Calculated properties

| compound | symmetry | system | functional | remark | result | expt. |
|---|---|---|---|---|---|---|
| VIr2TeSe5 | Cm | - | GGA-PBEsol | - | formation energy -0.38 eV/atom | - |
| RhCu5 | R32 | - | HSE | - | calculated band gap 0.00 eV | - |
| GdGa$_2$ | #191 | (11$\bar{2}$0) face, 8.4 Å thick | PBEsol+SOC | - | surface energy 1.42 J/m2 | - |
| GaAl2As2Sb | Imm2 | (010) surface, 18.5 Å film | r2SCAN+D3(BJ)-ATM | - | electron affinity 4.02 eV | - |
| Nb$_4$VIr$_5$ | #123 | (110) face, 8.0 Å thick | GGA-PBEsol | - | calculated band gap 0.00 eV | - |
| MnSe | P4/nmm | - | r²SCAN | - | largest spin moment on one atom 4.215 μB | - |
| Be$_6$Hg$_2$Mg$_3$ZnTe$_{12}$ | #8 | - | MACE-MPA-0 (machine-learned potential) | - | volume 28.4 Å³/atom | - |
| Pt$_5$Ag | #123 | (110) face, 5.9 Å thick | GGA-PBEsol | - | work function 5.53 eV | - |
| LuGe$_2$TaO$_8$ | #82 | neutral germanium monovacancy (site 1 of 2), relative to the pure elements, supercell of 24 atoms | SevenNet-0+D3(BJ) (machine-learned potential) | - | formation energy 10.64 eV | - |
| Ag$_4$Zn$_2$Al | #65 | neutral antisite zinc on the aluminum sublattice, relative to the pure elements, supercell of 28 atoms | HSE | doubtful: it includes the strain energy of another functional's geometry | formation energy 0.12 eV | - |
| GeS | #160 | - | GGA-PBEsol | - | lattice constant a 3.760 Å; lattice constant c 9.468 Å; density 4.499 g/cm³; mean distance to the nearest neighbour 2.556 Å; shortest distance between two atoms 2.556 Å | GeS (amorphous): density = 3.31 g/cm³ (red-brown form, specific gravity) |
| CaLaIr | Pnma | neutral La vacancy, 24-atom cell, from the pure elements | rev-vdW-DF2 | doubtful: it includes the strain energy of another functional's geometry | formation energy 2.50 eV | - |
| Nb$_2$CuZn$_3$ | #194 | (10$\bar{1}$0) face, 13.0 Å thick | GGA-PBEsol | - | work function 3.93 eV | - |
| NaBeP | #194 | (11$\bar{2}$0) face, 9.2 Å thick | HSE | - | ionization potential 5.10 eV | - |
| SbSe2 | C2/m | - | PET-MAD-S 1.6+D3(BJ) (machine-learned potential) | - | formation energy -0.24 eV/atom | - |
| Si2GeO6 | Ima2 | - | r²SCAN | doubtful: the cell and its end members may not have kept one structure | energy of mixing from SiO2 and GeO2 in the Ibam structure 2.933 meV/atom | - |
| WRh$_3$ | #194 | - | r2SCAN+SOC | doubtful: it includes the strain energy of another functional's geometry | formation energy -0.27 eV/atom | - |
| Na$_2$ZrCl$_6$ | #148 | two-dimensional (2D) nanosheet, 2-layer | r2SCAN+D3(BJ)-ATM | - | ionization potential 8.50 eV | - |
| Ga$_2$AlB$_5$N$_8$ | #6 | neutral nitrogen monovacancy (site 5 of 8), supercell of 32 atoms | r²SCAN | doubtful | net spin moment of the cell 0.125 μB; largest spin moment on one atom 0.036 μB | - |
| Co$_2$Ni$_3$Cu$_2$ | #107 | (100) face, 6.1 Å thick | GGA-PBEsol | - | work function 4.57 eV | - |
| Fe$_4$PtPd$_3$ | #65 | - | GGA-PBEsol | - | lattice constant a 5.346 Å; lattice constant b 7.410 Å; lattice constant c 5.349 Å | - |
| Co4Ni5 | I4/mmm | (001) surface, 6.9 Å film | HSE | - | calculated band gap 0.00 eV | - |
| LaAu$_2$GaSi | #129 | neutral antisite gallium on the lanthanum sublattice, relative to the pure elements, supercell of 40 atoms | OFR2 | doubtful: it includes the strain energy of another functional's geometry | formation energy 4.43 eV | - |
| CsLaTe2 | R3m | (11-20) surface, 9.3 Å film | GGA-PBEsol | - | calculated band gap 1.74 eV | - |
| In$_3$GaP$_3$Sb | #38 | (010) face, 16.7 Å thick | HSE | - | calculated band gap 0.77 eV | - |
| CSiGe$_2$ | #31 | - | GGA-PBEsol | - | formation energy 0.32 eV/atom | - |
| MgInSnBi | - | (110)-oriented film, ca. 7 Å thick, in the ordered crystal's own setting | GGA-PBEsol | - | lattice constant a 4.860 Å; lattice constant b 8.838 Å; mean distance to the nearest neighbour 3.135 Å; height between the outermost atoms 4.884 Å | - |
| Mn$_3$Ge | #194 | silver substituting for germanium, doped with 25% silver | HISS | - | density of states within about 0.4 eV of the Fermi level 0.384 states/eV per atom; spin polarisation near the Fermi level -35.43 %; net spin moment of the cell 44.36 μB; largest spin moment on one atom 3.784 μB | - |
| InNiO3 | R3c | - | GGA-PBEsol | - | largest spin moment on one atom 0.473 μB | - |
| PtNi$_3$Si$_4$ | #11 | tin substituting for silicon (next to 6 Ni and 2 Si), 1 of 16 replaced | r²SCAN | - | substitution energy 1.01 eV | - |
| CaMnGe$_2$O$_7$ | #5 | neutral oxygen monovacancy (site 2 of 4), supercell of 33 atoms | HSE | - | calculated widest gap near the Fermi level 1.970 eV; calculated gap between filled and empty levels 1.970 eV; net spin moment of the cell 9 μB; largest spin moment on one atom 3.392 μB | - |
| hexagonal ZrO | P-62m | Zn substituting for Zr (6-fold site), 1 in 18 | GGA-PBEsol | - | density of states within about 0.4 eV of the Fermi level 0.231 states/eV per atom | - |